formula & case & method & remark & result \\
\hline
gas-phase reaction TiF4(NMe3) → TiF4 + NMe3 & - & ωB97M(2)//PBE0-D3(BJ) & not checked against measurements & bond-breaking enthalpy at 298 K 96.4 kJ mol⁻¹ \\
gas-phase reaction TiCl3(dmp) → TiCl3 + dmp & dmp: 3-dimethylaminopropyl & ωB97M-V//PBE0-D3(BJ) & not checked against measurements; unsure, as CCSD(T) disagrees & bond-breaking enthalpy at 298 K 258.3 kJ mol⁻¹; reaction free energy at 298 K and 1 bar 192 kJ mol⁻¹; reaction free energy at 500 K and 1 bar 147 kJ mol⁻¹; reaction free energy at 700 K and 1 bar 104 kJ mol⁻¹ \\
the gas-phase reaction SiMe3(CH2tBu) → SiMe3 + CH2tBu & - & CCSD(T)//PBE0-D3(BJ) & - & bond-breaking enthalpy at 298 K 367.7 kJ mol⁻¹ \\
gas-phase reaction GaCl3(C2H4) → GaCl3 + C2H4 & - & PBE0-D3(BJ) & this method missed its lab check & bond-breaking enthalpy at 298 K 46.4 kJ mol⁻¹; ΔS$_{rxn}$ at 298 K and 1 bar 130 J/(mol K) \\
gas-phase reaction Zn(allyl)Me → ZnMe + allyl & - & ωB97M-V//PBE0-D3(BJ) & not checked against measurements & bond-breaking enthalpy at 298 K 239.3 kJ mol⁻¹; reaction free energy at 298 K and 1 bar 198 kJ mol⁻¹; reaction free energy at 500 K and 1 bar 167 kJ mol⁻¹; reaction free energy at 700 K and 1 bar 137 kJ mol⁻¹ \\
the gas-phase reaction Si(iBu)(NMe2)3 → Si(NMe2)3 + iBu & - & PBE0-D3(BJ) & - & bond-breaking enthalpy at 298 K 352.9 kJ mol⁻¹; ΔS$_{rxn}$ at 298 K and 1 bar 226 J/(mol K) \\
gas-phase reaction AlMe2(OiPr) → AlMe(OiPr) + Me & - & r2SCAN-D4//PBE0-D3(BJ) & not checked against measurements & bond-breaking enthalpy at 298 K 319.2 kJ mol⁻¹ \\
gas-phase reaction Al(CH2SiMe3)Cl2 → AlCl2 + CH2SiMe3 & - & PBE0-D3(BJ) & not checked against measurements & bond-breaking enthalpy at 298 K 346.5 kJ mol⁻¹; ΔS$_{rxn}$ at 298 K and 1 bar 193 J/(mol K) \\
gas-phase reaction InCl2(OEt) → InCl(OEt) + Cl & - & CCSD(T)//PBE0-D3(BJ) & not checked against measurements & bond-breaking enthalpy at 298 K 359.9 kJ mol⁻¹ \\
gas-phase reaction TiI → Ti + I & - & PBE0-D3(BJ) & a ground state's spin is unsure & bond-breaking enthalpy at 298 K 322.5 kJ mol⁻¹; ΔS$_{rxn}$ at 298 K and 1 bar 91 J/(mol K) \\
gas-phase reaction Cr(CO)5(SMe2) → Cr(CO)4(SMe2) + CO & - & ωB97M(2)//PBE0-D3(BJ) & this method missed its lab check & bond-breaking enthalpy at 298 K 164.8 kJ mol⁻¹ \\
gas-phase reaction RhCp(CO)(PMe3) → RhCp(PMe3) + CO & - & r2SCAN-D4//PBE0-D3(BJ) & not checked against measurements; a ground state's spin is unsure & bond-breaking enthalpy at 298 K 276.6 kJ mol⁻¹ \\
the gas-phase reaction SnH2Cl2 → SnH2Cl + Cl & - & PBE0-D3(BJ) & - & bond-breaking enthalpy at 298 K 377.0 kJ mol⁻¹; ΔS$_{rxn}$ at 298 K and 1 bar 138 J/(mol K) \\
gas-phase reaction GeH2(CO) → GeH2 + CO & - & ωB97M(2)//PBE0-D3(BJ) & not checked against measurements & bond-breaking enthalpy at 298 K 67.8 kJ mol⁻¹ \\
gas-phase reaction InCl(NH2)2 → In(NH2)2 + Cl & - & r2SCAN-D4//PBE0-D3(BJ) & not checked against measurements & bond-breaking enthalpy at 298 K 385.9 kJ mol⁻¹ \\
the gas-phase reaction Hf(CH2Ph)Cl3 → HfCl3 + CH2Ph & - & ωB97M(2)//PBE0-D3(BJ) & not checked against measurements & bond-breaking enthalpy at 298 K 293.0 kJ mol⁻¹ \\